| Crystal | System | Theory | Shortest In-S distance [Å] |
|---|---|---|---|
| single In atom on freestanding 1H-phase MoS$_{2}$ monolayer with two S vacancies on opposite faces at nearest sites | at its adsorption site | r²SCAN+rVV10 | 3.33 |